{"compound": "orthorhombic BaAg₂TiS₄", "space_group": "I222", "system": "(010) slab, film 10.5 angstroms in thickness", "method": "rev-vdW-DF2", "remark": "doubtful: it includes the strain energy of another functional's geometry", "surface energy [J/m2]": 0.4}